Task: estimate the PBEsol on HSE06 geometries result for the Zn_Al–Zn_Al complex in AlN (charge -1, spin 1/2, about Cs symmetry).
Answer: net spin magnetization summed over all Al sites 0.02 electrons, net spin magnetization summed over all N sites 0.87 electrons and net spin magnetization summed over all Zn sites 0.10 electrons

Task: estimate the hybrid DFT (HSE06) result for Zn on Al's site next to Zr on Al's site in α-Al2O3 [R-3c] (charge +1, spin 1/2, about C1 symmetry).
Answer: net spin magnetization summed over all Al sites -0.02 electrons, net spin magnetization summed over all O sites 1.00 electrons, net spin magnetization summed over all Zn sites 0.02 electrons and net spin magnetization summed over all Zr sites 0.00 electrons